Simulation summary

LiAl2Te3I [No. 28]
functional: r2SCAN+rVV10
magnetic moment per atom: 0.00 μB per atom